Simulation summary

We ran r²SCAN on ordered NaIn0.5Ga0.5Se2 (space group Amm2) (remark: doubtful) and found that its hole mass (harmonic mean over directions) is 1.339 m_e. We ran r2SCAN+rVV10 on SrClI (space group C2/m) and found that its hole mass (harmonic mean over directions) is 1.601 m_e. When C4H4O2 (space group P2_1) is calculated with r2SCAN+D3(BJ)-ATM (remark: doubtful), the hole mass (harmonic mean over directions) is 3.031 m_e. We ran LDA on BaF2 (space group P6_3/mmc) (at 4 GPa) and found that its hole mass (harmonic mean over directions) is 1.977 m_e. When Bi2HfO6Pb (space group R3) is calculated with mBJ, the hole mass (harmonic mean over directions) is 1.020 m_e. We ran WC on Al2BiLaO6 (space group P-3m1) and found that its hole mass (harmonic mean over directions) is 1.974 m_e. When tetragonal BiBrO is calculated with vdW-DF-cx (remark: doubtful: it relaxed to a cell whose proportions differ from the given one's by over 8%), the hole mass (harmonic mean over directions) is 1.073 m_e. When Li4B4TeSSe6 (space group P1) is calculated with PBEsol, the hole mass (harmonic mean over directions) is 0.374 m_e. When CaTiF6 (space group Fm-3m) (+2% biaxial strain in the (001) plane, other dimensions held) is calculated with r²SCAN (remark: doubtful), the hole mass (harmonic mean over directions) is 5.189 m_e. We ran r²SCAN on Hf2LiO6Sc (space group R3) (on the lattice of LiScPb2O6) (remark: doubtful) and found that its hole mass (harmonic mean over directions) is 4.164 m_e. When ordered NaSe0.5S0.5 (space group P6_3mc) is calculated with GLLB-SC (remark: doubtful), the hole mass (harmonic mean over directions) is 1.056 m_e. We ran mBEEF on LiSb3O8 (space group C2/m) (remark: doubtful: it relaxed to a cell whose proportions differ from the given one's by over 8%) and found that its hole mass (harmonic mean over directions) is 2.561 m_e.